Computed values

O-deficient monoclinic HfO2 (P21/c) with 3.12% of O sites vacant and uncompensated, epitaxially matched to polar-phase (111) at +2% in-plane biaxial strain, oriented to minimize its own energy, Hf32O62 cell by r²SCAN+rVV10 -> ECN of Hf 6.5, average length of bonds to Hf 2.122 Å, ECN of O 3.4, average length of bonds to O 2.120 Å
HfO2, orthorhombic, space group Pbcn (No. 60), lattice-matched to the polar phase's (001) plane under -2% biaxial strain, in its own preferred orientation by energy by r²SCAN+rVV10 -> ECN of Hf 5.8, average length of bonds to Hf 2.076 Å, ECN of O 2.9, average length of bonds to O 2.076 Å
polar orthorhombic (Pca21) Hf0.5Zr0.5O2, (001) film at -1% biaxial strain, one quasi-random Hf16Zr16O64 cell by r²SCAN+rVV10 -> ECN of Hf 6.8, average length of bonds to Hf 2.126 Å, ECN of Zr 6.8, average length of bonds to Zr 2.137 Å, ECN of O 3.4, average length of bonds to O 2.130 Å
antipolar orthorhombic Pbca Hf0.5Zr0.5O2 with 1.56% uncompensated O vacancies on the O sites, unstressed, disorder represented by a single Hf16Zr16O63 quasirandom cell by r²SCAN+rVV10 -> ECN of Hf 6.9, average length of bonds to Hf 2.135 Å, ECN of Zr 6.6, average length of bonds to Zr 2.145 Å, ECN of O 3.4, average length of bonds to O 2.138 Å
polar orthorhombic (Pca21) Hf0.5Zr0.5O2 with N on 3.12% of the anion sites and compensating vacancies on 1.56% of the O sites, (001) film, 0% epitaxial strain, one Hf16Zr16O61N2 SQS supercell by r²SCAN+rVV10 -> ECN of Hf 6.7, average length of bonds to Hf 2.134 Å, ECN of Zr 6.6, average length of bonds to Zr 2.144 Å, ECN of O 3.4, average length of bonds to O 2.138 Å
perovskite-phase SrHfO3 with Y occupying 1 of the Hf sites and F occupying 1 of the O sites in 8 formula units, most stable configuration found, fully relaxed cell, P1 symmetry by r²SCAN+rVV10 (remark: not checked against measurements) -> ECoN(Hf) 6, largest hafnium shift from the ideal position 0.12 Å, mean Y–X distance (X = bonded atom) 2.194 Å, smallest nearest-neighbor distance around Y 2.149 Å, ECoN(Y) 5.9, largest yttrium shift from the ideal position 0.07 Å
antipolar orthorhombic Pbca Hf0.5Zr0.5O2 with 3.12% uncompensated O vacancies on the O sites, unstressed, disorder represented by a single Hf16Zr16O62 quasirandom cell by r²SCAN+rVV10 -> ECN of Hf 6.8, average length of bonds to Hf 2.134 Å, ECN of Zr 6.4, average length of bonds to Zr 2.143 Å, ECN of O 3.4, average length of bonds to O 2.136 Å
cation-deficient rocksalt GaN with 12.5% Hf and 4.17% compensating vacancies on the cation sublattice, unstressed, disorder represented by a single Ga40Hf6N48 quasirandom cell by r²SCAN+rVV10 -> ECN of Hf 5.8, average length of bonds to Hf 2.169 Å, ECN of Ga 5.7, average length of bonds to Ga 2.103 Å, ECN of N 5.5, average length of bonds to N 2.113 Å